4H-SiC, defect pair of a B substitutional on Si and a Ge substitutional on Si, 4H polytype, charge 0, spin 1/2, on the hexagonal site of Si and the hexagonal site of Si, about C1 symmetry, nucleus: Si with 4 C at 1.86 to 1.90 Å, 1.86 Å from the atom with the most spin; HSE06 (remark: the isotropic part lacks core polarization); ²⁹Si HFC A_xx (principal value of smallest magnitude) 27.3 MHz; median-magnitude eigenvalue of A(²⁹Si) 28.6 MHz; silicon-29 hyperfine interaction along the principal axis of strongest coupling 30.2 MHz